The band of the antisymmetric Si-H stretch of SiH2 bonded to C and Si (one mode per cell) at the reacting site after the step SiH3CH3(g) → SiH2CH3* + H* (at an adatom and the nearest rest atom (bare Si and bare Si)) on clean Si(111)-2×2 with adatoms (1.5 nm² cell) was studied in PBEsol (remark: the product may have lower forms), where its harm. freq. equals 2118 cm⁻¹.

The band of the rock of CH3 bonded to N (the higher in wavenumber of 2 such; 3 modes per cell) at the reacting site before the step O-H* + O-Hf(NEtMe)3* → (O)2Hf(NEtMe)2* + HNEtMe (earlier: Hf(NEtMe)4 binds at O-H and loses NEtMe as HNEtMe) on amorphous SiO2 with 4.1 OH per nm² (1.5 nm² cell) was studied in PBEsol (remark: such values missed their lab check in r2SCAN+rVV10; one small patch, and a learned potential made the glass), where its intensity-weighted mean harmonic frequency equals 1208 cm⁻¹.

Within r2SCAN, interstitial O next to interstitial O in monoclinic HfO2 (P21/c) (charge -2, C1 symmetry, local vibrational mode: the only one, mainly a stretch of O-O) (remark: its lab check passed, but had no case like this) is found to have a harm. freq. of 949 cm⁻¹ and a harmonic vibrational wavenumber after ¹⁶O → ¹⁸O substitution of both defect O atoms of 896 cm⁻¹.

Within rev-vdW-DF2, the band of the symmetric Si-N stretch of N bonded to Hf and two Si (mixed with the skeletal bend at Si bonded to Cl, Hf and three N; one mode per cell) at the reacting site after the step HfCl4 → HfCl3* + Cl* on clean β-Si₃N₄(0001) surface (1.5 nm² supercell) (remark: such values missed their lab check in r2SCAN+rVV10; the product may have lower forms; less sure, as it couples to atoms that were held) is found to have a harm. freq. of 793 cm⁻¹.

The band of the rock of CH3 bonded to Si (mixed with the antisymmetric Si-C stretch of CH3 bonded to Si; the 3rd highest in wavenumber of 3 such; 3 modes per cell) at the reacting site after the step Si-H* + SiMe3(NMe2) → Si-SiMe3* + HNMe2 on H/Si₀.₅Ge₀.₅(100)-(2×1) with two H per dimer (one on each atom) (1.2 nm² supercell) was studied in PBEsol (remark: one random arrangement of the alloy; the product may have lower forms), where its intensity-weighted mean harmonic frequency equals 670 cm⁻¹.

Interstitial nitrogen (Nᵢ) in bixbyite In₂O₃ (Ia3̄) (charge 0, C1 symmetry, local vibrational mode: the 3rd highest of 3, in a phonon gap) was studied in r2SCAN (remark: its lab check passed, but had no case like this), where its harm. freq. equals 281 cm⁻¹ and its harmonic LVM frequency (defect nitrogen as ¹⁵N instead of ¹⁴N) equals 277 cm⁻¹.

The band of the Ge-H stretch of GeH bonded to three Ge (mixed with the Si-H stretch of SiH bonded to Ge; one mode per cell) at the reacting site after the step SiH3* → SiH* + H2(g) (at two bonded surface atoms (Ge-SiH3 and Ge-H)) on otherwise H-covered Ge(110) (1.4 nm² cell) was studied in rev-vdW-DF2 (remark: the product may have lower forms), where its harm. freq. equals 2002 cm⁻¹.

Within ωB97X-D3(BJ), gaseous IrOCl2⁻ (triplet, anion of: dichlorooxoiridium) is found to have a harmonic normal-mode frequency no. 1 of 6 counted from the lowest of 98 cm⁻¹, a harmonic normal-mode frequency no. 2 of 6 counted from the lowest of 102 cm⁻¹, a harmonic normal-mode frequency no. 3 of 6 counted from the lowest of 122 cm⁻¹, a harmonic normal-mode frequency no. 4 of 6 counted from the lowest of 321 cm⁻¹, a harmonic normal-mode frequency no. 5 of 6 counted from the lowest of 329 cm⁻¹ and a harmonic normal-mode frequency no. 6 of 6 counted from the lowest of 979 cm⁻¹.

Within PBEsol at r2SCAN's lattice, the carbon self-interstitial (Cᵢ) in 4H-SiC (4H polytype, charge -2, C1 symmetry, local vibrational mode: the highest of 2, an asymmetric C-C-Si stretch) is found to have a harm. freq. of 1328 cm⁻¹.

Mg on Ga's site next to interstitial H in wurtzite GaN (P63mc) (charge 0, Cs symmetry, local vibrational mode: the highest of 4, mainly a stretch of N-H) was studied in RPBE at r2SCAN's lattice, where its harm. freq. equals 3234 cm⁻¹.

The band of the rock of CH3 bonded to O (mixed with the up-and-down vibration of H bonded to three Ru; 2 modes per cell) at the reacting site before the step OMe* + H* → MeOH (earlier: MeOH dissociates at a bond to H) on bare Ru(0001) (1.0 nm² cell) was studied in rev-vdW-DF2 (remark: such values missed their lab check in r2SCAN+rVV10), where its intensity-weighted mean harmonic frequency equals 1118 cm⁻¹.

Within r2SCAN, B on Mg's site next to interstitial H in MgO (Fm-3m) (charge +2, Cs symmetry, local vibrational mode: the 5th highest of 7, mostly of atoms other than the defect's H and B) (remark: its lab check passed, but had no case like this) is found to have a harm. freq. of 860 cm⁻¹.